IrAsS (space group Pca2<sub>1</sub>, #29), (010) surface plane
functional: DFT (r2SCAN)
surface formation energy: 1.1 J/m^2